| Crystal | Space group | System | Theory | Result |
|---|---|---|---|---|
| monoclinic Na2Pb3Te6U | C2/m | - | r2SCAN+rVV10 | energy above hull 13 meV/atom; cohesive energy 3.51 eV/atom; density 6.98 g/cm³; formation energy with spin-orbit coupling -0.743 eV/atom |
| cubic AlMnNiPt | F-43m | - | DFT (r2SCAN) | net magnetic moment 1.19 μB per atom |
| hexagonal FeGaIr | P-62m | - | DFT (r2SCAN) | field gradient Vzz (Fe) 3.16 ×10²¹ V/m²; field gradient's asymmetry (Fe) 0.29; field gradient Vzz (Ga) 8.56 ×10²¹ V/m²; field gradient's asymmetry (Ga) 0.49; quadrupole coupling size (Ga) 35.4 MHz; highest NQR line (Ga) 18.4 MHz |
| trigonal Cd2F9Rb3Tl | P-3m1 | - | DFT (r2SCAN) | volume 18.2 Å³ per atom |
| rhombohedral Cs3MoO8Re | R3m | - | DFT (r2SCAN) | formation energy -2.19 eV per atom |
| orthorhombic As2BaMgYb | Cmc21 | - | r2SCAN+rVV10 | states at the Fermi level 0.30 per eV per atom |
| monoclinic Sr(BrO3)2 (strontium bromate) | Cc | - | DFT (r2SCAN) | mean Bader basin volume (Sr) 16.9 Å³; mean Bader basin volume (Br) 15.2 Å³; mean Bader basin volume (O) 16.0 Å³ |
| triclinic H5Na2O6Sb | P-1 | - | DFT (r2SCAN) | distance to the next valence band 0.01 eV |
| tetragonal BiNi2S | I-42d | - | DFT (r2SCAN) | states at the Fermi level 0.31 per eV per atom |
| tetragonal PtRh4SnZn2 | P4/mmm | 119Sn Mössbauer spectrum | DFT (r2SCAN) | isomer shift against CaSnO3 or SnO2 (Sn) 1.29 mm/s; quadrupole splitting (Sn) -0.08 mm/s; field gradient Vzz (Sn) 0.96 ×10²¹ V/m²; field gradient's asymmetry (Sn) 0.00 |
| tetragonal CuIn2La | I4/mmm | - | DFT (r2SCAN) | unscreened plasma energy of free electrons 4.42 eV; least unscreened plasma energy over polarisations 3.51 eV; lowest plasmon 11.98 eV; plasmonic quality −ε1/ε2 at 633 nm 0.71; sunlight absorbed by an opaque piece 33 %; daylight through a 10 nm film 25 % |
| tetragonal Co2PtV2 | P4/mbm | - | DFT (r2SCAN) | net magnetic moment 0.00 μB per atom |
| Ge3As2P | C2/m | - | r2SCAN+rVV10 | calculated band gap 0.86 eV |
| hexagonal GeNb3O6 | P63/mcm | - | DFT (r2SCAN) | colour CIELAB (L*) 61; colour CIELAB (a*) 0.00; colour CIELAB (b*) -7; colour CIELAB (C*) 7 |
| tetragonal AgBaSb | I41md | - | r2SCAN+rVV10 | formation energy -0.88 eV per atom |
| monoclinic AuCuO2 | C2/m | - | hybrid DFT (HSE06) | sizes of the largest moments within atomic spheres (Cu) 0.38 μB |